DFT results

thermal ALD of Al3Ti on Al-terminated Al3Ti(110) from Ti(CH3)2Cp2, then AlH3(N(CH3)3), doses: 10 Pa for 2 s then 100 Pa for 10 s, with 5 s purges; a mean-field microkinetic model on r²SCAN+rVV10//rev-vdW-DF2 (worse than guessing on published processes) (remark: this model missed its lab check; the model has no sink for the precursor's carbon, so any that stays limits growth; the cycles deposit an excess of the co-reactant's metal; the co-reactant alone keeps depositing its own metal); net Al GPC at 200 °C: 3.3e+06 atoms/nm²; net Ti GPC at 200 °C: 0.00 atoms/nm²; net Al GPC at 300 °C: 1.2e+07 atoms/nm²; net Ti GPC at 300 °C: 0.00 atoms/nm²
thermal ALD of RuAl on Al-terminated RuAl(100) from Ru(Me-amd)2(CO)2, then Al(CH3)2Cl, then H2, doses: 10 Pa for 2 s then 100 Pa for 10 s then 100 Pa for 10 s, with 5 s purges, Me-amd: N,N'-dimethylacetamidinate; a mean-field microkinetic model on RPBE//rev-vdW-DF2 (worse than guessing on published processes) (remark: this model missed its lab check; depends on steps whose barriers are unknown; growth from the precursor alone may be false; the precursor already loosens a ligand as it lands; the model has no sink for the precursor's carbon, so any that stays limits growth; no growth of RuAl, with solid C favoured; that may be false, as this functional puts deposition too far uphill; not yet steady); net Al GPC at 200 °C: 0.015 atoms/nm²; net Ru GPC at 200 °C: 0.00 atoms/nm²